DFT results

## amorphous SiCN:H dielectric whose H atomic fraction is 39% (represented by Si$_{36}$N$_{22}$C$_{28}$H$_{54}$), reaction Si-C + HCl → Si-Cl + H-C of one molecule with one Si-C bond, at one 1.85 Å bond picked as typical, with the attacked Si bonded to 1 H, 1 N and 2 C, and the leaving C to 1 H and 3 Si at angles of 106°, 110° and 116° to the bond
PBE0-D3(BJ) on r²SCAN+rVV10 geometries results
remark: the same calculation in r2SCAN+rVV10 missed its lab check on reaction energies; the glass is a bond-switching model
reaction energy relative to the gas-phase molecule and the pristine glass (negative = exothermic): 0.81 eV

## otherwise Cl-saturated Si(001)(2×1), reaction Cl* + H* → HCl(g) (recombinative desorption) at the two atoms of one dimer (Ge-Cl and Ge-H), 2.36 nm² cell
ωB97M-V//r²SCAN+rVV10 results
remark: not checked against measurements
reaction energy ΔE$_r$ to the isolated products: 2.17 eV
reaction energy, final state = products on the surface before desorption: 1.65 eV
E$_{des}$ of the gaseous product: 0.52 eV

## amorphous HfO$_2$ with 6.7 OH per 100 Å² of surface, reaction O-H* + Ru(C6H6)(chd) → O-Ru(chd)(C6H6·H)* (Ru(C6H6)(chd) = (benzene)(1,3-cyclohexadiene)ruthenium), 1.19 nm² cell
optB88-vdW//r²SCAN+rVV10 results
remark: not checked against measurements; one patch of a glass that a learned potential made
ΔE, separated reactants → adsorbed products, annealed surface: -0.42 eV

## reaction Ru(Me-amd)2(CO)2* → Ru(Me-amd)(CO)2* + Me-amd* on Ru(0001), Me-amd: N,N'-dimethylacetamidinate
RPBE//rev-vdW-DF2 results
remark: this method puts whole depositions too far uphill
Δ$_r$E for separately adsorbed species: -1.39 eV

## splitting of chemisorbed C$_2$H$_2$ into adsorbed CHC and a hydrogen adatom on Si-terminated C54-type TiSi$_2$(111)
rev-vdW-DF2 results
remark: not checked against measurements
Δ$_r$E for separately adsorbed species: 0.58 eV

## bare W(110) surface, reaction Hf(MeCp)2Me(OMe) → C14H19HfO* + H* (by C-H scission; Hf(MeCp)2Me(OMe) = methoxo(methyl)bis(methylcyclopentadienyl)hafnium) at a full inhibitor layer of trimethoxy(propyl)silane (bound by Si(nPr)(OMe)3 → SiC5H13O2* + CH2O* + ½ H2; 2.0 per nm²), 1.48 nm² cell
optB88-vdW//r²SCAN+rVV10 results
remark: not checked against measurements; a product has no bond to the surface, and might desorb; the reference layer relaxed to a lower form
reaction energy to the adsorbed products, relative to the separated reactants: -0.17 eV

## reaction Hacac* → acac* + H* on Co/Si-terminated CoSi(100), Hacac: acetylacetone (enol), acac: acetylacetonate
optB88-vdW//rev-vdW-DF2 results
remark: not checked against measurements
Δ$_r$E for separately adsorbed species: -0.30 eV

## dissociation of adsorbed BF$_2$ into adsorbed BF and F on Ir(111)
optB88-vdW//rev-vdW-DF2 results
remark: not checked against measurements
Δ$_r$E for separately adsorbed species: 0.74 eV

## CH$_2$C(O)CHCHCHCHCH(a) → CH$_2$C(O)CHCHCH(a) + C$_2$H$_2$(a) on the molybdenum (110) surface
r²SCAN+rVV10//rev-vdW-DF2 results
remark: not checked against measurements
Δ$_r$E for separately adsorbed species: -1.04 eV

## bare Cu(111) surface, reaction C6H4N3* + H2O → benzotriazole + OH* at a full inhibitor layer of benzotriazole (bound by benzotriazole → C6H4N3* + ½ H2; 4.7 per nm²), 1.48 nm² cell
r²SCAN+rVV10 results
remark: this method missed its lab check on layers' densities and losses; other bonds change too
energy of the separated products relative to the separated reactants: 0.84 eV
product desorption energy: 1.33 eV

## amorphous La2O3, reaction La-O + HF → La-F + H-O of one molecule with one La-O bond, mean over 3 typical bonds
r²SCAN+rVV10 results
remark: this method missed its lab check on reaction energies; a learned potential made the glass; the search is unsure in glasses with a metal; at some sites the attacked bond doesn't fully break
reaction energy relative to the gas-phase molecule and the pristine glass (negative = exothermic): -1.56 eV

## the reaction CH3C(CH)CH3* → CH3C(C)CH3* + H* on Al-terminated γ-TiAl(110)
rev-vdW-DF2 results
remark: not checked against measurements
Δ$_r$E for separately adsorbed species: -0.48 eV